Computed values

* Ta4N5(001) (I4/m)/Lu2Ti2O7(100) (Fd-3m): r2SCAN+rVV10 with HSE06 band edges (remark: this method failed a lab check: a barrier's change between two metals on one substrate) electron injection barrier 1.15 eV, hole injection barrier 3.12 eV
* VB(010) (Cmcm)/BaTiO3(11-20) (R3m): r2SCAN+rVV10 with HSE06 band edges (remark: this method failed a lab check: a barrier's change between two metals on one substrate) electron injection barrier 0.23 eV, hole injection barrier 3.44 eV